Calculated properties

NaCaBeCl5 (C2/c, #15) / r2SCAN+rVV10 / nearest neighbours (Be–Cl) 2.03 Å / nearest neighbours (Ca–Cl) 2.63 Å / nearest neighbours (Na–Cl) 2.68 Å
NbFeNiAl (F-43m, #216) / r²SCAN / mean Bader charge (Nb) 0.99 e / mean Bader charge (Fe) -1.21 e / mean Bader charge (Ni) -1.23 e / mean Bader charge (Al) 1.45 e